Computed values

When F_S in free-standing puckered monolayer GeS is calculated with rev-vdW-DF2, the most stable charge state for EF at midgap is 1 e.

We ran r2SCAN+rVV10 on vanadium on Zr's site in free-standing monolayer ZrNCl (β) and found that its most stable charge state for EF at midgap is 1 e.